Calculated properties

Ca2Pt3CuGa4 (P-4m2) was studied in DFT (r2SCAN), where its electrons per atom (filled shells, Ga 4p) equals 2.4 and its band centre from the Fermi level (filled shells, Ga 4p) equals -3.37 eV.
Within DFT (r2SCAN), TlSc₃(BO₃)₄ (R32, rhombohedral) is found to have an electrons per atom (filled shells, B 2p) of 1.0, a band centre from the valence band top (filled shells, B 2p) of -4.31 eV, an electrons per atom (filled shells, O 2p) of 4.9 and a band centre from the valence band top (filled shells, O 2p) of -2.65 eV.
Sc₂CuAg (Fm3̄m, cubic) was studied in DFT (r2SCAN), where its electrons per atom (filled shells, Sc 3d) equals 1.9, its band centre from the Fermi level (filled shells, Sc 3d) equals -1.78 eV, its electrons per atom (filled shells, Cu 3d) equals 9.7, its band centre from the Fermi level (filled shells, Cu 3d) equals -3.16 eV, its electrons per atom (filled shells, Ag 4d) equals 9.7 and its band centre from the Fermi level (filled shells, Ag 4d) equals -5.59 eV.
Within DFT (r2SCAN), Ba₂Pd₆InB (R3̄m, rhombohedral) is found to have an electrons per atom (filled shells, Ba 5p) of 5.9, a band centre from the Fermi level (filled shells, Ba 5p) of -13.50 eV, an electrons per atom (filled shells, Pd 4d) of 9.4, a band centre from the Fermi level (filled shells, Pd 4d) of -2.93 eV, an electrons per atom (filled shells, In 5s) of 1.4 and a band centre from the Fermi level (filled shells, In 5s) of -6.05 eV.
Within DFT (r2SCAN), MgHf₂Zr (P4/mmm, tetragonal) is found to have an electrons per atom (filled shells, Hf 5d) of 3.2, a band centre from the Fermi level (filled shells, Hf 5d) of -1.43 eV, an electrons per atom (filled shells, Zr 4d) of 3.1 and a band centre from the Fermi level (filled shells, Zr 4d) of -1.64 eV.
La₂Pd₃PtP₄ (P4̄m2, tetragonal) was studied in DFT (r2SCAN), where its electrons per atom (filled shells, La 5d) equals 2.2, its band centre from the Fermi level (filled shells, La 5d) equals -3.18 eV, its electrons per atom (filled shells, La 4f) equals 0.2, its band centre from the Fermi level (filled shells, La 4f) equals -2.23 eV, its electrons per atom (filled shells, Pd 4d) equals 9.1 and its band centre from the Fermi level (filled shells, Pd 4d) equals -4.07 eV.
La₂Cu₃Si₅ (Ibam, orthorhombic) was studied in DFT (r2SCAN), where its electrons per atom (filled shells, La 5d) equals 2.4, its band centre from the Fermi level (filled shells, La 5d) equals -3.46 eV, its electrons per atom (filled shells, La 4f) equals 0.2, its band centre from the Fermi level (filled shells, La 4f) equals -2.06 eV, its electrons per atom (filled shells, Cu 3d) equals 9.7 and its band centre from the Fermi level (filled shells, Cu 3d) equals -4.16 eV.
Within r²SCAN+rVV10, Cs2(OH)Br (P21/m) is found to have an electrons per atom (filled shells, Cs 5p) of 5.9, a band centre from the valence band top (filled shells, Cs 5p) of -6.99 eV, an electrons per atom (filled shells, O 2p) of 5.2, a band centre from the valence band top (filled shells, O 2p) of -1.04 eV, an electrons per atom (filled shells, H 1s) of 0.3 and a band centre from the valence band top (filled shells, H 1s) of -3.77 eV.
Cs2CeThSe4 (P2/m) was studied in r²SCAN+rVV10, where its electrons per atom (filled shells, Th 5f) equals 0.5, its band centre from the Fermi level (filled shells, Th 5f) equals -3.41 eV, its electrons per atom (filled shells, Se 4p) equals 4.7 and its band centre from the Fermi level (filled shells, Se 4p) equals -3.91 eV.
Within DFT (r2SCAN), Sr2Zn3Ge (Fmmm) is found to have an electrons per atom (filled shells, Zn 3d) of 10, a band centre from the Fermi level (filled shells, Zn 3d) of -7.38 eV, an electrons per atom (filled shells, Ge 4s) of 1.8, a band centre from the Fermi level (filled shells, Ge 4s) of -8.18 eV, an electrons per atom (filled shells, Ge 4p) of 4.3 and a band centre from the Fermi level (filled shells, Ge 4p) of -1.95 eV.
Within DFT (r2SCAN), Au₂In₂Ga (P2₁/m, monoclinic) is found to have an electrons per atom (filled shells, Ga 4s) of 1.4, a band centre from the Fermi level (filled shells, Ga 4s) of -5.67 eV, an electrons per atom (filled shells, Ga 4p) of 1.9 and a band centre from the Fermi level (filled shells, Ga 4p) of -3.39 eV.
Within DFT (r2SCAN), W₂Fe₅SiB₂ (P4/mbm, tetragonal) is found to have an electrons per atom (filled shells, W 5d) of 4.9, a band centre from the Fermi level (filled shells, W 5d) of -3.52 eV, an electrons per atom (filled shells, Fe 3d) of 6.9, a band centre from the Fermi level (filled shells, Fe 3d) of -2.53 eV, an electrons per atom (filled shells, Si 3p) of 2.9 and a band centre from the Fermi level (filled shells, Si 3p) of -5.07 eV.
Zr4Nb2Ge3C3 (C2/c) was studied in DFT (r2SCAN), where its electrons per atom (filled shells, Zr 4d) equals 3.0, its band centre from the Fermi level (filled shells, Zr 4d) equals -3.07 eV, its electrons per atom (filled shells, Nb 4d) equals 4.1, its band centre from the Fermi level (filled shells, Nb 4d) equals -3.23 eV, its electrons per atom (filled shells, Ge 4s) equals 1.4 and its band centre from the Fermi level (filled shells, Ge 4s) equals -8.86 eV.
Within DFT (r2SCAN), lithium uranyl phosphate (P1̄, triclinic) is found to have an electrons per atom (filled shells, U 6d) of 1.7, a band centre from the valence band top (filled shells, U 6d) of -3.45 eV, an electrons per atom (filled shells, U 5f) of 2.6, a band centre from the valence band top (filled shells, U 5f) of -1.82 eV, an electrons per atom (filled shells, P 3p) of 1.0 and a band centre from the valence band top (filled shells, P 3p) of -4.97 eV.
Within DFT (r2SCAN), RbAu₄In₆ (P6̄m2, hexagonal) is found to have an electrons per atom (filled shells, In 5p) of 2.0 and a band centre from the Fermi level (filled shells, In 5p) of -3.60 eV.
Within DFT (r2SCAN), Zr₄Cr (I4/m, tetragonal) is found to have an electrons per atom (filled shells, Zr 4d) of 3.1, a band centre from the Fermi level (filled shells, Zr 4d) of -1.44 eV, an electrons per atom (filled shells, Cr 3d) of 4.9 and a band centre from the Fermi level (filled shells, Cr 3d) of -2.36 eV.